First-principles data

compound, symmetry, functional, result
Mg₂Au₃Bi, P4/mmm, r²SCAN, electric field gradient Vzz at Mg 0.39 ×10²¹ V/m²; Mg quadrupolar asymmetry parameter ηQ 0.00; size of the Mg NMR quadrupolar coupling CQ 1.88 MHz; highest-frequency Mg NQR line 0.565 MHz; electric field gradient Vzz at Bi 11.1 ×10²¹ V/m²; Bi quadrupolar asymmetry parameter ηQ 0.00
CuInTeO₆, P4₂nm, r²SCAN, magnitude of ms(Cu) with SOC 1.02 Bohr magnetons
HgGaSBr, P3m1, r2SCAN+rVV10, theoretical minimum vertical band gap in the presence of SOC 1.85 eV
V₂NiAl, P4/mmm, r²SCAN, density of states at the Fermi energy 1.00 per eV per atom